When In randomly substituted for Mo in molybdenum [Im-3m] (N_defects/N_sites = 3.0/100) is calculated with PBEsol, the typical nearest-neighbour In–In separation is 5.32 Å, the typical shortest In–Mo distance for each In atom is 2.78 Å and the typical nearest-neighbour Mo–Mo separation is 2.68 Å.